First-principles data

TiVO4 (Cm); r2SCAN+U; Bader volume averaged over Ti sites 6.9 Å³; Bader volume averaged over V sites 7.0 Å³; Bader volume averaged over O sites 13.4 Å³
MnNb3S6 (P6322); DFT-r2SCAN; Bader volume averaged over Mn sites 10.9 Å³; Bader volume averaged over Nb sites 13.1 Å³; Bader volume averaged over S sites 22.4 Å³
Al2(B3O7)(OH) (Pnma); DFT-r2SCAN; Bader volume averaged over Al sites 3.4 Å³; Bader volume averaged over H sites 2.0 Å³; Bader volume averaged over B sites 1.7 Å³; Bader volume averaged over O sites 17.1 Å³
Tl2MgO4 (Imma); DFT-r2SCAN; Bader volume averaged over Tl sites 17.3 Å³; Bader volume averaged over Mg sites 4.8 Å³; Bader volume averaged over O sites 14.1 Å³
La2Y3Ni2 (C2/m); DFT-r2SCAN; Bader volume averaged over La sites 31.4 Å³; Bader volume averaged over Y sites 22.9 Å³; Bader volume averaged over Ni sites 29.5 Å³
Au4Zn2In (R-3m); DFT-r2SCAN; Bader volume averaged over Au sites 21.9 Å³; Bader volume averaged over Zn sites 11.7 Å³; Bader volume averaged over In sites 16.6 Å³
BaLaCuSi3 (Fmmm); DFT-r2SCAN; Bader volume averaged over Ba sites 25.5 Å³; Bader volume averaged over La sites 24.4 Å³; Bader volume averaged over Cu sites 18.8 Å³; Bader volume averaged over Si sites 23.7 Å³
Na2MgZnBi2 (Ibam); r2SCAN+rVV10; Bader volume averaged over Na sites 10.9 Å³; Bader volume averaged over Mg sites 7.7 Å³; Bader volume averaged over Zn sites 19.7 Å³; Bader volume averaged over Bi sites 55.8 Å³
La2Pd6Sn (P-3m1); DFT-r2SCAN; Bader volume averaged over La sites 20.8 Å³; Bader volume averaged over Pd sites 19.9 Å³; Bader volume averaged over Sn sites 19.3 Å³
C30H22N4O8 (P-1); r2SCAN+rVV10; Bader volume averaged over C sites 9.4 Å³; Bader volume averaged over H sites 4.8 Å³; Bader volume averaged over O sites 17.5 Å³; Bader volume averaged over N sites 14.7 Å³
HfTi2Pd4As4 (Pm); DFT-r2SCAN; Bader volume averaged over Hf sites 13.6 Å³; Bader volume averaged over Ti sites 10.7 Å³; Bader volume averaged over Pd sites 18.0 Å³; Bader volume averaged over As sites 20.5 Å³
Lu(BH4)3 (Fm-3c); DFT-r2SCAN; Bader volume averaged over Lu sites 12.6 Å³; Bader volume averaged over B sites 3.3 Å³; Bader volume averaged over H sites 9.2 Å³
Co2Ge (P4/nmm); DFT-r2SCAN; Bader volume averaged over Co sites 11.1 Å³; Bader volume averaged over Ge sites 14.5 Å³
CaRh6Ge3Sb (P-6m2); DFT-r2SCAN; Bader volume averaged over Ca sites 13.0 Å³; Bader volume averaged over Rh sites 17.6 Å³; Bader volume averaged over Ge sites 14.7 Å³; Bader volume averaged over Sb sites 15.0 Å³
PaTc2Ga (P4/mmm); DFT-r2SCAN; Bader volume averaged over Pa sites 18.2 Å³; Bader volume averaged over Tc sites 17.3 Å³; Bader volume averaged over Ga sites 14.6 Å³
Sc8As3Se4 (C2/m); DFT-r2SCAN; Bader volume averaged over Sc sites 13.4 Å³; Bader volume averaged over As sites 31.1 Å³; Bader volume averaged over Se sites 29.2 Å³